{"compound": "RhAsTe", "space_group": "P213, No. 198", "method": "r2SCAN+rVV10", "As EFG Vzz [10²¹ V/m²]": 18.45, "EFG asymmetry parameter η at As": 0.00, "⁷⁵As NQR frequency [MHz]": 69.38, "⁷⁵As quadrupolar coupling constant CQ [MHz]": 138.76}
{"compound": "PdAs3", "space_group": "Im-3, No. 204", "method": "r2SCAN+rVV10", "As EFG Vzz [10²¹ V/m²]": 8.08, "EFG asymmetry parameter η at As": 0.89, "⁷⁵As NQR frequency [MHz]": 34.2, "⁷⁵As quadrupolar coupling constant CQ [MHz]": 60.7}